crystal; system; functional; remark; ionization potential [eV]
Mo3S5Te; neutral S-site vacancy (VS) (site 4 of 5) in a sheet, 27-atom supercell; HSE06; doubtful; 5.63